Computed values

YGe3N5 (P21/c) | r2SCAN | atomic volume 13 Å3/atom
CaMn2GeN4 (I-42m) | r2SCAN+U | atomic volume 12 Å3/atom
Ta5N3 (P31m) | r2SCAN | volumetric mass density 15.47 g/cm^3 | signed distance to the hull of all other phases (positive above) 89 meV atom⁻¹ | energy of cohesion 7.80 eV per atom | DOS at the Fermi level 0.28 per eV per atom
YGaTiO5 (Pbam) | r2SCAN | enthalpy of formation -3.2 eV per atom